First-principles data

Formula & Case & Method & Cell length a [Å] & Lattice constant b [Å] & Average nearest-neighbor distance ⟨d$_{NN}$⟩ [Å] & Vertical distance between the top and bottom atoms [Å] \\
\hline
Ru & thin (10$\bar{1}$0)-oriented layer, with a thickness of about 9 Å & DFT-LDA & 2.676 & 4.220 & 2.584 & 7.505 \\